| crystal | space group | theory | bulk modulus [GPa] |
|---|---|---|---|
| orthorhombic Li₂ScInTe₄ | Fdd2 | PET-OMAD-S (machine-learned potential) | 40 |